Crystal; Symmetry; Case; Functional; Remark; Result
Mg4VO5 (001); I4/m, No. 87; 8.5 Å film; PBEsol; not the ground state; surface energy σ 1.06 J m⁻²
MgScCu2 (10-10); P63/mmc, No. 194; 7.6 Å film; r2SCAN; -; electron work function 3.79 eV